At the r2SCAN+SOC level, the (110) surface plane of Pt3Au (space group Pmmm, orthorhombic) (film 9.1 angstroms in thickness) shows an average DOS within approximately ±0.2 eV of the Fermi level of 1.226 states/eV per atom.
At the r2SCAN+SOC level, Ta2MoGe2Si4 (space group C2, monoclinic) shows an average DOS within approximately ±0.2 eV of the Fermi level of 0.294 states/eV per atom.
According to DFT (PBEsol), the (101) surface plane of alpha″-Fe8N (film 8.3 angstroms in thickness) has an average DOS within approximately ±0.2 eV of the Fermi level of 0.915 states/eV per atom, a spin polarisation of the electronic states near the Fermi level of -23.86 % and a maximum atom-resolved spin moment of 2.865 μB.
At the r2SCAN meta-GGA level, PaO2 (space group Fm-3m, cubic) shows an average DOS within approximately ±0.2 eV of the Fermi level of 0.762 states/eV per atom and an average vF of 2.242 10⁵ m/s.
At the WC level, an atomically thin sheet of VSiTe (space group P4/nmm, tetragonal) (3 layers thick) shows an average DOS within approximately ±0.2 eV of the Fermi level of 0.653 states/eV per atom.
According to r2SCAN meta-GGA, the (10-10) surface plane of Sc3Pd2In3 (space group P-62m, hexagonal) (film 12.8 angstroms in thickness) has an average DOS within approximately ±0.2 eV of the Fermi level of 0.726 states/eV per atom.
At the DFT-LDA level, the (100) surface of Zr2Te (space group C2/m) (7.6 Å film) shows an average DOS within approximately ±0.2 eV of the Fermi level of 1.197 states/eV per atom.
At the HSE06 hybrid DFT level, Nb2MoCo (space group Fm-3m, cubic) shows an average DOS within approximately ±0.2 eV of the Fermi level of 0.500 states/eV per atom, a spin polarisation of the electronic states near the Fermi level of 38.97 % and a maximum atom-resolved spin moment of 1.815 μB.
According to DFT (PBEsol), the (001) surface of VOF (space group P41212) (9.1 Å film) has an average DOS within approximately ±0.2 eV of the Fermi level of 0.493 states/eV per atom, a spin polarisation of the electronic states near the Fermi level of 100 % and a maximum atom-resolved spin moment of 1.605 μB.
At the vdW-DF2 level, the (10-10) surface plane of Li2IrSi3 (space group P63/mmc, hexagonal) (film 4.3 angstroms in thickness) (remark: doubtful) shows an average DOS within approximately ±0.2 eV of the Fermi level of 0.408 states/eV per atom.
According to DFT-LDA, the (010) surface plane of ZrTi2WN2 (space group Amm2, orthorhombic) (film 10.4 angstroms in thickness) has an average DOS within approximately ±0.2 eV of the Fermi level of 0.787 states/eV per atom.
At the PBEsol+D3 level, the (110) surface plane of SnSeTe (space group Pnma, orthorhombic) (film 7.8 angstroms in thickness) shows an average DOS within approximately ±0.2 eV of the Fermi level of 0.392 states/eV per atom.
At the r2SCAN+SOC level, TaWSi4 (space group P4/mmm, tetragonal) shows an average DOS within approximately ±0.2 eV of the Fermi level of 0.194 states/eV per atom.
At the optPBE-vdW level, the (101) surface plane of Ta6Mo (space group I4/mmm, tetragonal) (film 9.6 angstroms in thickness) shows an average DOS within approximately ±0.2 eV of the Fermi level of 0.923 states/eV per atom.
At the DFT (PBEsol) level, the (100) surface plane of WMo10 (space group C2/m, monoclinic) (film 4.8 angstroms in thickness) shows an average DOS within approximately ±0.2 eV of the Fermi level of 1.103 states/eV per atom.
According to GAM, the (001) surface plane of CaIrIn2 (space group Cmcm, orthorhombic) (film 8.0 angstroms in thickness) has an average DOS within approximately ±0.2 eV of the Fermi level of 0.495 states/eV per atom.
According to HSE06 hybrid DFT, the (100) surface of AuCu2SiS4 (space group I-42m) (8.0 Å film) has an average DOS within approximately ±0.2 eV of the Fermi level of 0.398 states/eV per atom.
According to HSE06 hybrid DFT, the (0001) surface plane of Au7In6Sb2 (space group P-3m1, trigonal) (film 18.7 angstroms in thickness) (remark: doubtful) has an average DOS within approximately ±0.2 eV of the Fermi level of 0.348 states/eV per atom.
According to r2SCAN meta-GGA, the (101) surface plane of Y5PdIn4 (space group P4/mmm, tetragonal) (film 13.8 angstroms in thickness) has an average DOS within approximately ±0.2 eV of the Fermi level of 0.740 states/eV per atom.
At the DFT-LDA level, the (001) surface plane of W2Cr (space group Cmcm, orthorhombic) (film 10.9 angstroms in thickness) shows an average DOS within approximately ±0.2 eV of the Fermi level of 0.840 states/eV per atom.
According to HSE06 hybrid DFT, the (110) surface plane of TiNb2C2 (space group C2/c, monoclinic) (film 4.4 angstroms in thickness) has an average DOS within approximately ±0.2 eV of the Fermi level of 0.297 states/eV per atom.
At the DFT (PBEsol) level, a (100)-oriented film of ZrTiAs (approx. thickness 8 Å, Sc instead of the outermost Ti) shows an average DOS within approximately ±0.2 eV of the Fermi level of 1.006 states/eV per atom, a spin polarisation of the electronic states near the Fermi level of 6.28 % and a maximum atom-resolved spin moment of 0.171 μB.
At the DFT-LDA level, the (100) surface of Mg2Rh2Al (space group P4/mbm) (6.3 Å film) shows an average DOS within approximately ±0.2 eV of the Fermi level of 0.476 states/eV per atom.
According to HISS, the (100) surface plane of YPt3As (space group I4mm, tetragonal) (film 10.0 angstroms in thickness) has an average DOS within approximately ±0.2 eV of the Fermi level of 0.435 states/eV per atom.